Q: What does OFR2 give for a W dopant on a Mo site (W(Mo)) in tetragonal vanadyl molybdate [P4/n] (1 in 4)?
A: The electronic density of states near the Fermi level (within about 0.4 eV) is 0.123 states/eV per atom, the spin polarization near the Fermi level is 34.54 % and the largest single-site spin moment (m_max) is 0.832 μB.

Task: estimate the PBEsol result for BaPtZn3 [I4mm].
Answer: electronic density of states near the Fermi level (within about 0.4 eV) 0.481 states/eV per atom

Q: What does HSEsol give for TiTaPt2Al4 [Pmm2]?
A: The electronic density of states near the Fermi level (within about 0.4 eV) is 0.464 states/eV per atom.

Task: estimate the PBEsol result for Co6Pd [P-3m1].
Answer: electronic density of states near the Fermi level (within about 0.4 eV) 0.951 states/eV per atom, spin polarization near the Fermi level -51.84 %, G_VRH 109.2 GPa, E_Hill 284.0 GPa, elastic constant C11 400.1 GPa and elastic constant C12 181.9 GPa

Q: What does HSE12 give for tetragonal Rh2CoAl4 [P4/mmm]?
A: The electronic density of states near the Fermi level (within about 0.4 eV) is 0.259 states/eV per atom.

Q: What does PBEsol give for a neutral Ga-on-Pt antisite in Mg3Pt2PdGa3 [P31m] (27-atom cell)?
A: The electronic density of states near the Fermi level (within about 0.4 eV) is 0.342 states/eV per atom.

Task: estimate the PBEsol result for the neutral Sb vacancy (V(Sb)) (site 1 of 4) in monoclinic Al6NAsSb4 [C2] (36-atom cell).
Answer: electronic density of states near the Fermi level (within about 0.4 eV) 0.227 states/eV per atom

Q: What does r²SCAN give for a Ti dopant on a Pd site (Ti(Pd)) in δ-Pd2Al3 [P-3m1] (1 in 18)?
A: The electronic density of states near the Fermi level (within about 0.4 eV) is 0.294 states/eV per atom.

Task: estimate the r²SCAN result for a W dopant on a Pt site (W(Pt)) in Cu3Au-type VPt3 (1 in 24).
Answer: electronic density of states near the Fermi level (within about 0.4 eV) 0.891 states/eV per atom, spin polarization near the Fermi level 51.54 % and largest single-site spin moment (m_max) 1.846 μB

Q: What does PBEsol give for Pt substituting for Si (next to 3 Co and 6 Ti) in TiCoSi [P-62m] (1 in 9) (remark: doubtful: the average over energy may be far from the value at the Fermi level itself, and can even change the other way)?
A: The electronic density of states near the Fermi level (within about 0.4 eV) is 0.756 states/eV per atom.

Q: What does r²SCAN give for a vanadium dopant on a Nb site (14-fold site) in monoclinic Nb6CP2 [C2/m] (1 in 18)?
A: The electronic density of states near the Fermi level (within about 0.4 eV) is 0.453 states/eV per atom.

Q: What does r²SCAN give for the neutral Mg vacancy (V(Mg)) in half-Heusler MgPtSn (24-atom cell)?
A: The electronic density of states near the Fermi level (within about 0.4 eV) is 0.441 states/eV per atom.